{"formula": "gas-phase reaction GeEtCl3 → GeEtCl2 + Cl", "xc": "PBE0-D3(BJ)", "bond dissociation enthalpy at 298 K [kJ/mol]": 385.7, "reaction entropy at 298 K and 1 bar [J/(mol K)]": 140}
{"formula": "gas-phase reaction In(dmamp) → In + dmamp", "case": "dmamp: 1-dimethylamino-2-methyl-2-propoxo", "xc": "ωB97M-V//PBE0-D3(BJ) in PySCF", "remark": "not checked against measurements; spin-orbit coupling is treated only roughly", "bond dissociation enthalpy at 298 K [kJ/mol]": 365.1}
{"formula": "gas-phase reaction FeCpH(CO)2 → FeH(CO)2 + Cp", "xc": "CCSD(T)//PBE0-D3(BJ)", "remark": "not checked against measurements; a ground state's spin is unsure; a large T1 diagnostic", "bond dissociation enthalpy at 298 K [kJ/mol]": 491.3}
{"formula": "gas-phase reaction MoCl5(SMe) → MoCl5 + SMe", "xc": "CCSD(T)//PBE0-D3(BJ)", "remark": "not checked against measurements", "bond dissociation enthalpy at 298 K [kJ/mol]": 89.0}
{"formula": "the gas-phase reaction HfI → Hf + I", "xc": "ωB97M(2)//PBE0-D3(BJ)", "remark": "not checked against measurements; spin-orbit coupling is treated only roughly", "bond dissociation enthalpy at 298 K [kJ/mol]": 309.6}
{"formula": "gas-phase reaction PtMe2(cod) → PtMe2 + cod", "case": "cod: 1,5-cyclooctadiene", "xc": "CCSD(T)//PBE0-D3(BJ)", "remark": "not checked against measurements", "bond dissociation enthalpy at 298 K [kJ/mol]": 234.5}
{"formula": "the gas-phase reaction Sb(vinyl)3 → Sb(vinyl)2 + vinyl", "xc": "ωB97M-V//PBE0-D3(BJ)", "remark": "not checked against measurements", "bond dissociation enthalpy at 298 K [kJ/mol]": 266.1, "Gibbs free energy change of the reaction at 298 K and 1 bar [kJ/mol]": 216, "Gibbs free energy change of the reaction at 500 K and 1 bar [kJ/mol]": 181, "Gibbs free energy change of the reaction at 700 K and 1 bar [kJ/mol]": 146}
{"formula": "gas-phase reaction NbCl4(NEtMe) → NbCl4 + NEtMe", "xc": "ωB97M-V//PBE0-D3(BJ)", "remark": "not checked against measurements; unsure, as CCSD(T) disagrees", "bond dissociation enthalpy at 298 K [kJ/mol]": 231.0, "Gibbs free energy change of the reaction at 298 K and 1 bar [kJ/mol]": 174, "Gibbs free energy change of the reaction at 500 K and 1 bar [kJ/mol]": 135, "Gibbs free energy change of the reaction at 700 K and 1 bar [kJ/mol]": 97}
{"formula": "the gas-phase reaction AsH2(NH2) → AsH2 + NH2", "xc": "r2SCAN-D4//PBE0-D3(BJ)", "remark": "not checked against measurements", "bond dissociation enthalpy at 298 K [kJ/mol]": 250.4}
{"formula": "the gas-phase reaction GaEtCl2 → GaCl2 + Et", "xc": "PBE0-D3(BJ)", "remark": "not checked against measurements", "bond dissociation enthalpy at 298 K [kJ/mol]": 285.5, "reaction entropy at 298 K and 1 bar [J/(mol K)]": 181}
{"formula": "gas-phase reaction MgCl(NiPr2) → MgCl + NiPr2", "xc": "ωB97M-V//PBE0-D3(BJ)", "remark": "not checked against measurements", "bond dissociation enthalpy at 298 K [kJ/mol]": 303.6, "Gibbs free energy change of the reaction at 298 K and 1 bar [kJ/mol]": 255, "Gibbs free energy change of the reaction at 500 K and 1 bar [kJ/mol]": 220, "Gibbs free energy change of the reaction at 700 K and 1 bar [kJ/mol]": 186}
{"formula": "gas-phase reaction ZrMe(NMe2)3 → Zr(NMe2)3 + Me", "xc": "ωB97M(2)//PBE0-D3(BJ)", "remark": "not checked against measurements", "bond dissociation enthalpy at 298 K [kJ/mol]": 310.4}
{"formula": "gas-phase reaction HfCl3 → HfCl2 + Cl", "xc": "ωB97M-V//PBE0-D3(BJ)", "remark": "not checked against measurements; spin-contaminated", "bond dissociation enthalpy at 298 K [kJ/mol]": 490.7, "Gibbs free energy change of the reaction at 298 K and 1 bar [kJ/mol]": 454, "Gibbs free energy change of the reaction at 500 K and 1 bar [kJ/mol]": 428, "Gibbs free energy change of the reaction at 700 K and 1 bar [kJ/mol]": 402}
{"formula": "gas-phase reaction SnCl3(OSiH3) → SnCl3 + OSiH3", "xc": "ωB97M-V//PBE0-D3(BJ)", "remark": "not checked against measurements", "bond dissociation enthalpy at 298 K [kJ/mol]": 368.3, "Gibbs free energy change of the reaction at 298 K and 1 bar [kJ/mol]": 320, "Gibbs free energy change of the reaction at 500 K and 1 bar [kJ/mol]": 285, "Gibbs free energy change of the reaction at 700 K and 1 bar [kJ/mol]": 250}
{"formula": "gas-phase reaction Ni(CO)3(CNMe) → Ni(CO)2(CNMe) + CO", "case": "CNMe: methyl isocyanide", "xc": "ωB97M-V//PBE0-D3(BJ)", "remark": "this method missed its lab check; unsure, as CCSD(T) disagrees", "bond dissociation enthalpy at 298 K [kJ/mol]": 94.5, "Gibbs free energy change of the reaction at 298 K and 1 bar [kJ/mol]": 47, "Gibbs free energy change of the reaction at 500 K and 1 bar [kJ/mol]": 14, "Gibbs free energy change of the reaction at 700 K and 1 bar [kJ/mol]": -19}
{"formula": "the gas-phase reaction YCp2(NEt2) → YCp2 + NEt2", "xc": "CCSD(T)//PBE0-D3(BJ)", "remark": "not checked against measurements; the program warned about an electronic state", "bond dissociation enthalpy at 298 K [kJ/mol]": 355.9}
{"formula": "gas-phase reaction WCl4(OH)2 → WCl3(OH)2 + Cl", "xc": "CCSD(T)//PBE0-D3(BJ)", "bond dissociation enthalpy at 298 K [kJ/mol]": 218.2}
{"formula": "gas-phase reaction WF2(OH)4 → WF2(OH)3 + OH", "xc": "r2SCAN-D4//PBE0-D3(BJ)", "remark": "not checked against measurements", "bond dissociation enthalpy at 298 K [kJ/mol]": 375.5}
{"formula": "gas-phase reaction TaCl4(NEtMe) → TaCl3(NEtMe) + Cl", "xc": "ωB97M(2)//PBE0-D3(BJ)", "bond dissociation enthalpy at 298 K [kJ/mol]": 367.4}
{"formula": "gas-phase reaction VCl3(SMe) → VCl3 + SMe", "xc": "ωB97M-V//PBE0-D3(BJ)", "remark": "not checked against measurements; unsure, as CCSD(T) disagrees", "bond dissociation enthalpy at 298 K [kJ/mol]": 192.9, "Gibbs free energy change of the reaction at 298 K and 1 bar [kJ/mol]": 144, "Gibbs free energy change of the reaction at 500 K and 1 bar [kJ/mol]": 110, "Gibbs free energy change of the reaction at 700 K and 1 bar [kJ/mol]": 76}
{"formula": "gas-phase reaction SiMe3(SMe) → SiMe3 + SMe", "xc": "r2SCAN-D4//PBE0-D3(BJ)", "remark": "not checked against measurements", "bond dissociation enthalpy at 298 K [kJ/mol]": 354.3}
{"formula": "gas-phase reaction Os(CO)3 → Os(CO)2 + CO", "xc": "r2SCAN-D4//PBE0-D3(BJ)", "remark": "this method missed its lab check; spin-orbit coupling is treated only roughly; a ground state's spin is unsure", "bond dissociation enthalpy at 298 K [kJ/mol]": 254.9}
{"formula": "gas-phase reaction Ag(hfac)(py) → Ag(hfac) + pyridine", "case": "hfac: hexafluoroacetylacetonato, py: pyridine", "xc": "CCSD(T)//PBE0-D3(BJ)", "remark": "not checked against measurements", "bond dissociation enthalpy at 298 K [kJ/mol]": 123.4}
{"formula": "the gas-phase reaction TaCl4(iPr-amd) → TaCl4 + iPr-amd", "case": "iPr-amd: N,N'-diisopropylacetamidinato", "xc": "ωB97M-V//PBE0-D3(BJ)", "remark": "not checked against measurements", "bond dissociation enthalpy at 298 K [kJ/mol]": 384.2, "Gibbs free energy change of the reaction at 298 K and 1 bar [kJ/mol]": 318, "Gibbs free energy change of the reaction at 500 K and 1 bar [kJ/mol]": 271, "Gibbs free energy change of the reaction at 700 K and 1 bar [kJ/mol]": 226}
{"formula": "gas-phase reaction GeCl4(CO) → GeCl4 + CO", "xc": "r2SCAN-D4//PBE0-D3(BJ)", "remark": "not checked against measurements; a ligand is only loosely held", "bond dissociation enthalpy at 298 K [kJ/mol]": 0.8}
{"formula": "the gas-phase reaction OsCp2 → OsCp + Cp", "xc": "r2SCAN-D4//PBE0-D3(BJ)", "remark": "not checked against measurements", "bond dissociation enthalpy at 298 K [kJ/mol]": 624.7}
{"formula": "gas-phase reaction Zr(iPr)(NMe2)3 → Zr(NMe2)3 + iPr", "xc": "r2SCAN-D4//PBE0-D3(BJ)", "remark": "not checked against measurements", "bond dissociation enthalpy at 298 K [kJ/mol]": 238.6}
{"formula": "gas-phase reaction TaF5(NMe3) → TaF5 + NMe3", "xc": "ωB97M-V//PBE0-D3(BJ)", "remark": "not checked against measurements", "bond dissociation enthalpy at 298 K [kJ/mol]": 140.1, "Gibbs free energy change of the reaction at 298 K and 1 bar [kJ/mol]": 94, "Gibbs free energy change of the reaction at 500 K and 1 bar [kJ/mol]": 62, "Gibbs free energy change of the reaction at 700 K and 1 bar [kJ/mol]": 31}
{"formula": "gas-phase reaction OsO4 → OsO3 + O", "xc": "ωB97M(2)//PBE0-D3(BJ)", "remark": "not checked against measurements", "bond dissociation enthalpy at 298 K [kJ/mol]": 437.1}
{"formula": "gas-phase reaction Fe(CO)4(NMe3) → Fe(CO)3(NMe3) + CO", "xc": "ωB97M-V//PBE0-D3(BJ)", "remark": "this method missed its lab check; unsure, as CCSD(T) disagrees; a ground state's spin is unsure", "bond dissociation enthalpy at 298 K [kJ/mol]": 97.6, "Gibbs free energy change of the reaction at 298 K and 1 bar [kJ/mol]": 40, "Gibbs free energy change of the reaction at 500 K and 1 bar [kJ/mol]": 1, "Gibbs free energy change of the reaction at 700 K and 1 bar [kJ/mol]": -37}
{"formula": "the gas-phase reaction WCl3(NH2)3 → WCl2(NH2)3 + Cl", "xc": "r2SCAN-D4//PBE0-D3(BJ)", "bond dissociation enthalpy at 298 K [kJ/mol]": 254.2}
{"formula": "gas-phase reaction ZnCl(OCH2CF3) → ZnCl + OCH2CF3", "xc": "ωB97M-V//PBE0-D3(BJ)", "remark": "not checked against measurements; unsure, as CCSD(T) disagrees", "bond dissociation enthalpy at 298 K [kJ/mol]": 360.4, "Gibbs free energy change of the reaction at 298 K and 1 bar [kJ/mol]": 311, "Gibbs free energy change of the reaction at 500 K and 1 bar [kJ/mol]": 276, "Gibbs free energy change of the reaction at 700 K and 1 bar [kJ/mol]": 240}